DFT results

Crystal; Case; Method; Remark; log10(reaction probability per collision from the gas) at 300 °C, site blocking by the layer ignored
CH3OH* decomposition to CH2OH* and H* on the (211) face of rhodium carrying 1.7 acetylacetonate groups per square nanometer; 1.78 nm² cell, acac: acetylacetonate; harmonic transition-state theory on rev-vdW-DF2; "this method missed its lab check on clean surfaces' barriers; the barrier may be too high, as the path starts above the reactants' lowest state; any barrier to entering the layer is left out"; -0.4